Computed values

We ran HSE06 with spin-orbit coupling where it matters, at 300 K on AuAlTe2 (space group #122) (carriers: holes) and found that its HSE06 density-of-states hole mass m_dh is 0.33 m_0.
When ordered ZrTe0.25S2.75 (space group #6) (carriers: holes) is calculated with HSE06 with spin-orbit coupling where it matters, at 300 K, the HSE06 density-of-states hole mass m_dh is 1.69 m_0.
We ran HSE06 with spin-orbit coupling where it matters, at 300 K on Tl2SrTe2 (space group #129) and found that its HSE06 density-of-states hole mass m_dh is 1.44 m_0 and its HSE06 electron DOS mass is 0.77 m_0.
When Sr3SnO4 (space group #217) (carriers: holes) is calculated with HSE06 with spin-orbit coupling where it matters, at 300 K, the HSE06 density-of-states hole mass m_dh is 0.73 m_0.
When Cd4OS3 (space group Pmn21) is calculated with HSE06 with spin-orbit coupling where it matters, at 300 K, the HSE06 density-of-states hole mass m_dh is 1.38 m_0 and the HSE06 electron DOS mass is 0.17 m_0.
We ran HSE06 with spin-orbit coupling where it matters, at 300 K on YIn2N3 (space group #36) and found that its HSE06 density-of-states hole mass m_dh is 6.41 m_0.
We ran DFT-HSE06 on germanane (GeH) (space group #164) and found that its HSE06 density-of-states hole mass m_dh is 0.51 m_0, its valence-band N_v*K* at the HSE06 level is 2.9, its hole mass m_h along the lowest-mass direction with the HSE06 hybrid functional is 0.17 m_0, its m_h* in the heaviest direction (HSE06) is 10.93 m_0, its minimum same-k energy spacing between the topmost valence band and the next near the valence band maximum in HSE06 is 0.21 eV and its assured N_v*K* for holes (HSE06) is 2.9.
When AgMg2AlSe4 (space group #121) is calculated with HSE06 with spin-orbit coupling where it matters, at 300 K, the HSE06 density-of-states hole mass m_dh is 4.11 m_0.
We ran HSE06 with spin-orbit coupling where it matters, at 300 K on GeS2 (space group #137) and found that its HSE06 density-of-states hole mass m_dh is 6.57 m_0.
When K2AuAsS4 (space group #11) is calculated with HSE06 with spin-orbit coupling where it matters, at 300 K, the HSE06 density-of-states hole mass m_dh is 2.40 m_0.
We ran HSE06 with spin-orbit coupling where it matters, at 300 K on Ag2MgGeO4 (space group I-4) and found that its HSE06 density-of-states hole mass m_dh is 8.55 m_0.
When Rb3K3NaMg7H8F13 (space group #25) (carriers: holes) is calculated with HSE06 with spin-orbit coupling where it matters, at 300 K, the HSE06 density-of-states hole mass m_dh is 1.13 m_0.
We ran HSE06 with spin-orbit coupling where it matters, at 300 K on ordered Hg0.5Zn0.5BeTe2 (space group #82) and found that its HSE06 density-of-states hole mass m_dh is 0.42 m_0 and its HSE06 electron DOS mass is 0.54 m_0.
When Sr5Sb2O2 (space group #46) is calculated with HSE06 with spin-orbit coupling where it matters, at 300 K, the HSE06 density-of-states hole mass m_dh is 0.51 m_0 and the HSE06 electron DOS mass is 0.67 m_0.
We ran HSE06 with spin-orbit coupling where it matters, at 300 K on NaCa2Lu2AsS4 (space group #12) (carriers: holes) and found that its HSE06 density-of-states hole mass m_dh is 0.79 m_0.
We ran HSE06 with spin-orbit coupling where it matters, at 300 K on Mg2HgTe3 (space group #119) and found that its HSE06 density-of-states hole mass m_dh is 0.78 m_0 and its HSE06 electron DOS mass is 0.15 m_0.
We ran HSE06 with spin-orbit coupling where it matters, at 300 K on LiRhO2 (space group #141) (carriers: holes) and found that its HSE06 density-of-states hole mass m_dh is 5.13 m_0.
We ran HSE06 with spin-orbit coupling where it matters, at 300 K on Cs4AgPO4 (space group P21/c) (carriers: holes) and found that its HSE06 density-of-states hole mass m_dh is 3.92 m_0.
When Ba2SnWO6 (space group #148) is calculated with HSE06 with spin-orbit coupling where it matters, at 300 K, the HSE06 density-of-states hole mass m_dh is 0.88 m_0.